First-principles data

Q: What does HISS+SOC give for the (110) facet of ordered Ba<sub>0.5</sub>Ca<sub>1.5</sub>Ge (Pmc2<sub>1</sub>, no. 26) (thickness t = 8.6 Å)?
A: The calculated bandgap is 0.51 eV.

Q: What does BEEF-vdW give for the (11-20) facet of CaYPt<sub>4</sub>In<sub>2</sub> (P-6m2, no. 187) (thickness t = 11.3 Å)?
A: The calculated bandgap is 0.00 eV.

Q: What does HSE06 give for Cu2HfSe3 (C2/m)?
A: The calculated bandgap is 1.39 eV.

Task: estimate the PBEsol result for the (100) facet of CaIrP (I4<sub>1</sub>md, no. 109) (thickness t = 8.3 Å).
Answer: calculated bandgap 0.00 eV

Q: What does r2SCAN+rVV10 give for the (001) surface of LaCo4B4 (P42/n) (5.6 Å film)?
A: The calculated bandgap is 0.00 eV.

Task: estimate the r2SCAN result for the (111) surface of Ni (Fm-3m) (8.0 Å film).
Answer: calculated bandgap 0.00 eV
Experiment gives bulk Ni (Fm-3m) a band gap of 0 eV (a metal, no gap).

Q: What does HSE06 give for RuBiSb (P21/c)?
A: The calculated bandgap is 0.31 eV.

Task: estimate the PBEsol+SOC result for EuCoRuSi<sub>2</sub> (I-4m2, no. 119).
Answer: calculated bandgap 0.00 eV

Q: What does HSE12s give for the (11-20) facet of CoAg<sub>2</sub>Cu<sub>3</sub> (P-3m1, no. 164) (thickness t = 8.0 Å)?
A: The calculated bandgap is 0.00 eV.

Task: estimate the HSE06 result for ScPd<sub>5</sub>Zn<sub>4</sub> (P4/mmm, no. 123).
Answer: calculated bandgap 0.00 eV

Q: What does r2SCAN give for Rh<sub>4</sub>Cu (R-3m, no. 166)?
A: The calculated bandgap is 0.00 eV.

Task: estimate the HSE06 result for the (100) facet of WPt<sub>2</sub>Ni (I4/mmm, no. 139) (thickness t = 5.7 Å).
Answer: calculated bandgap 0.00 eV

Q: What does r2SCAN give for the (010) facet of IrPTe (Pmn2<sub>1</sub>, no. 31) (thickness t = 9.8 Å)?
A: The calculated bandgap is 0.00 eV.

Task: estimate the LDA result for rock-salt InN (Fm-3m, no. 225).
Answer: calculated bandgap 0.18 eV
Experimentally, InN (P63mc) has a band gap of 0.7 eV (300 K, direct).

Task: estimate the r2SCAN result for a (0001) slab of Ti<sub>2</sub>VMo<sub>2</sub> (ca. 14 Å thick, in the ordered crystal's own setting, outermost Ti sites occupied by Hf).
Answer: calculated bandgap 0.00 eV

Task: estimate the r2SCAN result for the (100) facet of BaRu<sub>2</sub>Ge<sub>2</sub> (Fddd, no. 70) (thickness t = 7.9 Å).
Answer: calculated bandgap 0.00 eV